Calculated properties

Crystal & Space group & System & Functional & Remark & Largest spin moment on one atom [μB] \\
\hline
CsAgTeS3 & P21/c & Mg substituting for Ag, 1 in 4 & DFT-PBEsol & - & 0.069 \\
Mg3 Nb2 O8 & C2/m, No. 12 & F substitutional on O (next to 1 Nb), on 1 of 16 sublattice sites & DFT-HSE06 & doubtful: differences from other cells or methods may come from unequal k-meshes, smearings or other settings & 0.454 \\
(100)-oriented Eu1 Li1 O2 surface & Pnma, No. 62 & d_slab = 11.3 Å & DFT-r2SCAN & - & 6.053 \\
Mn4 Ta1 Zn1 & F4̄3m, No. 216 & - & BLYP & doubtful & 0.422 \\
Cu3 K2 O12 Se4 & P1̄, No. 2 & - & r2SCAN+D3(BJ) & - & 0.709 \\
Fe3 Li4 Nb1 O12 & P2, No. 3 & - & DFT-PBEsol & not the ground state & 2.135 \\
Fe1 Ta1 Zr2 & - & thin (110)-oriented layer, thickness ≈ 9 Å & HSEsol & doubtful & 2.311 \\
As2 Ni4 Sb2 Zr3 & Fmm2, No. 42 & neutral As monovacancy, periodic cell with 33 atoms & DFT-r2SCAN & - & 0.112 \\
Cr2 F8 Mn1 Zn1 & C2/m, No. 12 & - & DFT-r2SCAN & not the ground state & 4.388 \\
(110)-oriented Co2 Rb2 Rh1 S4 surface & Fmmm, No. 69 & d_slab = 9.8 Å & DFT-PBEsol & - & 1.557 \\
NaCuF3 & Pnma & - & r2SCAN+D3(BJ) & - & 0.783 \\
Hf4CrN5 & R-3m & - & DFT-HSE06 & - & 2.417 \\
rhombohedral chromium(III) chloride & - & 2D form, 2 layers thick & DFT-HSE06 & - & 3.006 \\
Br2 Cl1 H1 K4 & P2/m, No. 10 & O substitutional on Cl, on 1 of 4 sublattice sites & DFT-r2SCAN & doubtful: differences from other cells or methods may come from unequal k-meshes, smearings or other settings & 0.968 \\
RbCoBiCl6 & P312 & (11-20) surface, 10.0 Å film & HISS & - & 2.750 \\
Ba1 Fe1 La2 S5 & I4/mcm, No. 140 & - & DFT-r2SCAN & - & 3.330 \\